Simulation summary

When the combined attack of HF(aq) and H3O⁺(aq) that cleaves the Si–N bond in silicon nitride modeled as the cluster Si(NH2)F2-NH2 (associative route in 1 M pre-associated etchant with 3 extra explicit solvent waters, an alternative to the lowest-lying route located) is calculated with ωB97M-V/SMD//B3LYP-D4 (remark: this method missed its lab check; rough, as a constrained structure stands in for a saddle; ωB97M-V's Si-N barriers are far below those from measured etch rates), the Gibbs energy barrier at 25 °C (largest rise from the reactants or any minimum reached first) is 76.2 kJ/mol.

When the cleavage of the Si–O bond by HF in water for the Si(OH)3-OGe(OH)3 cluster model of oxidized SiGe (3 additional explicit water molecules, 1 M etchant, associative mechanism) is calculated with ωB97M-V/SMD//B3LYP-D4 (remark: this method missed its lab check), the Gibbs energy barrier at 25 °C (largest rise from the reactants or any minimum reached first) is 47.8 kJ/mol, the log10 of the Eyring rate per bond in s⁻¹ (25 °C, 1 mol/L of etchant) is 4.4 and the log10 of the second-order Eyring rate constant per bond in L mol⁻¹ s⁻¹ (25 °C, dilute limit) is 4.4.

We ran r2SCAN-D4/SMD//B3LYP-D4 on the acetic acid attack in water that cleaves the Ge–O bond of a Ge(OH)3-OGe(OH)3 cluster used to model GeO2 (3 additional explicit water molecules, 1 M etchant, associative mechanism) (remark: this method missed its lab check) and found that its Gibbs energy barrier at 25 °C (largest rise from the reactants or any minimum reached first) is 35.0 kJ/mol and its log10 of the Eyring rate per bond in s⁻¹ (25 °C, 1 mol/L of etchant) is 6.7.

When the aqueous cleavage of the Si-P bond of SiH2(OH)-PH2 (a cluster model of phosphorus-doped silicon) by HF (3 additional explicit water molecules, 1 M etchant, associative pathway, not the lowest path found) is calculated with LC-ωPBE-D3(BJ)/SMD//B3LYP-D4 (remark: this method missed its lab check), the Gibbs energy barrier at 25 °C (largest rise from the reactants or any minimum reached first) is 60.1 kJ/mol.

When the aqueous cleavage of the Ga-P bond of Ga(OH)2(H2O)-PH2 (a cluster model of GaP) by HF (4 further explicit waters, etchant at 1 mol/L, an alternative to the lowest path found, a path on which the metal first binds the new group) is calculated with ωB97M-V/C-PCM//B3LYP-D4 (remark: this method missed its lab check; the metal has fewer neighbors than in many solids, so may react far more easily than its film; the metal may hold too few waters; ωB97M-V's barriers on metals are below measured ones), the Gibbs energy barrier at 25 °C (largest rise from the reactants or any minimum reached first) is 74.9 kJ/mol.

We ran LC-ωPBE-D3(BJ)/SMD//B3LYP-D4 on the aqueous cleavage of the Ga-N bond of Ga(OH)2(H2O)-NH2 (a cluster model of GaN) by H3PO4 (3 further explicit waters, etchant at 1 mol/L, a path on which the metal first binds the new group) (remark: this method missed its lab check; the metal has fewer neighbors than in many solids, so may react far more easily than its film; the metal may hold too few waters; ωB97M-V's barriers on metals are below measured ones) and found that its Gibbs energy barrier at 25 °C (largest rise from the reactants or any minimum reached first) is 56.8 kJ/mol and its log10 of the Eyring rate per bond in s⁻¹ (25 °C, 1 mol/L of etchant) is 2.8.

We ran LC-ωPBE-D3(BJ)/SMD//B3LYP-D4 on the cleavage of the In–N bond by H3PO4 in water for the In(OH)2(H2O)-NH2 cluster model of InN (3 additional explicit H₂O, etchant at 1 mol L⁻¹, path starting with binding of the new group at the metal center) (remark: this method missed its lab check; the metal has fewer neighbors than in many solids, so may react far more easily than its film; the metal may hold too few waters; ωB97M-V's barriers on metals are below measured ones) and found that its Gibbs energy barrier at 25 °C (largest rise from the reactants or any minimum reached first) is 63.8 kJ/mol and its log10 of the Eyring rate per bond in s⁻¹ (25 °C, 1 mol/L of etchant) is 1.6.

We ran r2SCAN-D4/SMD//B3LYP-D4 on HF2⁻-induced splitting of SiH(GeH3)(SiH3)-GeH3 (SiGe model cluster) at its Si–Ge bond under aqueous conditions (3 additional explicit water molecules, 1 M etchant, associative pathway, not the lowest path found) (remark: this method missed its lab check; ωB97M-V's barriers for Ge and SiGe are far above those from measured etch rates) and found that its Gibbs energy barrier at 25 °C (largest rise from the reactants or any minimum reached first) is 105.4 kJ/mol.

We ran PBE0-D3(BJ)/SMD//B3LYP-D4 on the aqueous cleavage of the Si-Cl bond of Si(OH)3-Cl by HF (3 further explicit waters, etchant at 1 mol/L, an alternative to the lowest path found, associative path) (remark: this method missed its lab check) and found that its Gibbs energy barrier at 25 °C (largest rise from the reactants or any minimum reached first) is 50.1 kJ/mol.

We ran LC-ωPBE-D3(BJ)/SMD//B3LYP-D4 on the aqueous cleavage of the B-F bond of [B(OH)F2-F]⁻ by OH⁻ (3 further explicit waters, etchant at 1 mol/L, dissociative path) (remark: this method missed its lab check; continuum solvation is poor at so high a charge) and found that its Gibbs energy barrier at 25 °C (largest rise from the reactants or any minimum reached first) is 93.0 kJ/mol and its log10 of the Eyring rate per bond in s⁻¹ (25 °C, 1 mol/L of etchant) is -3.5.

When Ge–H bond cleavage in GeH3-H by HF2⁻ in aqueous solution (reactants plus 3 explicit H2O, etchant conc. 1 M, direct non-adduct route) is calculated with ωB97M-V/C-PCM//B3LYP-D4 (remark: this method missed its lab check; ωB97M-V's barriers for Ge and SiGe are far above those from measured etch rates), the Gibbs energy barrier at 25 °C (largest rise from the reactants or any minimum reached first) is 132.6 kJ/mol and the log10 of the Eyring rate per bond in s⁻¹ (25 °C, 1 mol/L of etchant) is -10.4.

We ran LC-ωPBE-D3(BJ)/SMD//B3LYP-D4 on the aqueous cleavage of the Si-O bond of Si(CH2SiH3)(OH)2-OSiH3 (a cluster model of a low-k film or a silane's monolayer) by HF2⁻ (3 further explicit waters, etchant at 1 mol/L, an alternative to the lowest path found, associative path) (remark: this method missed its lab check) and found that its Gibbs energy barrier at 25 °C (largest rise from the reactants or any minimum reached first) is 86.8 kJ/mol.

When the aqueous oxidation of the Si-B bond of SiH2(OH)-BH3⁻ (a cluster model of boron-doped silicon) by H2O2 (oxidation by a one-step mechanism, 1 mol dm⁻³ etchant, 3 explicit water molecules added) is calculated with LC-ωPBE-D3(BJ)/SMD//B3LYP-D4 (remark: this method missed its lab check; B3LYP-D4 and ωB97M-V disagree, so the saddle may be misplaced), the Gibbs energy barrier at 25 °C (largest rise from the reactants or any minimum reached first) is 171.1 kJ/mol and the log10 of the Eyring rate per bond in s⁻¹ (25 °C, 1 mol/L of etchant) is -17.2.

When the Si–O cleavage reaction Si(OSiH3)2(CH3)–OSiH3 + H2O in aqueous solution (ethylenediamine-assisted, cluster model of low-k OSG) (3 additional explicit water molecules, 1 M etchant, associative pathway, not the lowest path found) is calculated with r2SCAN-D4/SMD//B3LYP-D4 (remark: this method missed its lab check), the Gibbs energy barrier at 25 °C (largest rise from the reactants or any minimum reached first) is 67.4 kJ/mol.

When the aqueous cleavage of the Si-C bond of Si(OH)3-CH2SiH3 (a cluster model of SiC or SiCO) by water (1 further explicit water, in pure water, direct path with no adduct) is calculated with ωB97M-V/SMD//B3LYP-D4 (remark: this method missed its lab check), the Gibbs energy barrier at 25 °C (largest rise from the reactants or any minimum reached first) is 195.7 kJ/mol and the log10 of the Eyring rate per bond in s⁻¹ (25 °C, in pure water) is -21.5.

We ran ωB97M-V/C-PCM//B3LYP-D4 on HF-mediated Ge–O bond cleavage of Ge(OH)3-OH in water (3 additional explicit water molecules, 1 M etchant, associative mechanism) (remark: this method missed its lab check) and found that its Gibbs energy barrier at 25 °C (largest rise from the reactants or any minimum reached first) is 40.8 kJ/mol and its log10 of the Eyring rate per bond in s⁻¹ (25 °C, 1 mol/L of etchant) is 5.6.

We ran LC-ωPBE-D3(BJ)/SMD//B3LYP-D4 on Si–H oxidation in SiH2(GeH3)–H (SiGe model cluster) by HO2⁻(aq) (stepwise oxidative pathway, 1 M etchant, 3 added explicit waters) (remark: this method missed its lab check) and found that its Gibbs energy barrier at 25 °C (largest rise from the reactants or any minimum reached first) is 106.3 kJ/mol and its log10 of the Eyring rate per bond in s⁻¹ (25 °C, 1 mol/L of etchant) is -5.8.

We ran PBE0-D3(BJ)/SMD//B3LYP-D4 on the cleavage of the Ga–P bond by HBr in water for the GaCl2(H2O)-PH2 cluster model of GaP (3 extra explicit H2O, [preassociated etchant] = 1 M, via initial coordination of the entering group to the metal) (remark: this method missed its lab check; the metal has fewer neighbors than in many solids, so may react far more easily than its film; the metal may hold too few waters; ωB97M-V's barriers on metals are below measured ones) and found that its Gibbs energy barrier at 25 °C (largest rise from the reactants or any minimum reached first) is 26.5 kJ/mol and its log10 of the Eyring rate per bond in s⁻¹ (25 °C, 1 mol/L of preassociated etchant) is 8.1.

When HF-mediated Si–O bond cleavage of Si(OH)3-OH in water (3 additional explicit water molecules, 1 M etchant, associative pathway, not the lowest path found) is calculated with LC-ωPBE-D3(BJ)/SMD//B3LYP-D4 (remark: this method missed its lab check), the Gibbs energy barrier at 25 °C (largest rise from the reactants or any minimum reached first) is 69.1 kJ/mol.

We ran LC-ωPBE-D3(BJ)/SMD//B3LYP-D4 on the aqueous cleavage of the Si-Si bond of Si(SiH3)(OH)F-SiH3 (a cluster model of silicon) by F⁻ (3 further explicit waters, etchant at 1 mol/L, an alternative to the lowest path found, associative path) (remark: this method missed its lab check) and found that its Gibbs energy barrier at 25 °C (largest rise from the reactants or any minimum reached first) is 68.5 kJ/mol.

We ran LC-ωPBE-D3(BJ)/SMD//B3LYP-D4 on Si–Si bond breaking by NH3 attack on SiH2(SiH3)-SiH3 in water (cluster model for Si) (reactants plus 3 explicit H2O, etchant conc. 1 M, direct non-adduct route) (remark: this method missed its lab check) and found that its Gibbs energy barrier at 25 °C (largest rise from the reactants or any minimum reached first) is 157.4 kJ/mol and its log10 of the Eyring rate per bond in s⁻¹ (25 °C, 1 mol/L of etchant) is -14.8.

We ran r2SCAN-D4/SMD//B3LYP-D4 on the aqueous cleavage of the Si-Si bond of Si(AsH2)(SiH3)(OH)-SiH3 (a cluster model of silicon with arsenic) by HF2⁻ (3 additional explicit water molecules, 1 M etchant, associative mechanism) (remark: this method missed its lab check) and found that its Gibbs energy barrier at 25 °C (largest rise from the reactants or any minimum reached first) is 72.0 kJ/mol and its log10 of the Eyring rate per bond in s⁻¹ (25 °C, 1 mol/L of etchant) is 0.2.

We ran r2SCAN-D4/SMD//B3LYP-D4 on the rupture of the Si–F bond on acid (H3O⁺) hydrolysis of Si(OH)2F-F in water (3 additional explicit water molecules, 1 M etchant, associative pathway, not the lowest path found) (remark: this method missed its lab check; probably too high, as the hydronium must stay beside the bond) and found that its Gibbs energy barrier at 25 °C (largest rise from the reactants or any minimum reached first) is 81.1 kJ/mol.

We ran ωB97M-V/C-PCM//B3LYP-D4 on the aqueous cleavage of the Si-O bond of Si(CH3)(OH)2-OSiH3 (a cluster model of a low-k organosilicate) by H2PO4⁻ (3 further explicit waters, etchant at 1 mol/L, associative path) (remark: this method missed its lab check) and found that its Gibbs energy barrier at 25 °C (largest rise from the reactants or any minimum reached first) is 66.1 kJ/mol and its log10 of the Eyring rate per bond in s⁻¹ (25 °C, 1 mol/L of etchant) is 1.2.